## La₆GaSn₂ (space group P-62m, #189)
HSE06 results
remark: doubtful: it includes the strain energy of another functional's geometry
ΔEf: -0.6 eV per atom

## Hf₆In₅Sb (space group Cmmm, #65), substitutional thallium on the indium site (Tl_In) (site 2 of 3), 1 in 15
HSE06 results
remark: doubtful: it includes the strain energy of another functional's geometry
substitutional energy: 0.5 eV

## ordered Sn₀.₀₆₂₅Ge₀.₁₂₅Si₀.₈₁₂₅ (space group P-42m, #111), substitutional indium on the germanium site (In_Ge) (site 1 of 2), 1 in 4
DD-PBE0 results
computed electronic gap between occupied and empty levels: 0.000 eV

## HgZn₂Te₃ (space group I-4m2, #119), (100) slab, 6.6 Å film
MS1 results
computed min. direct gap: 1.341 eV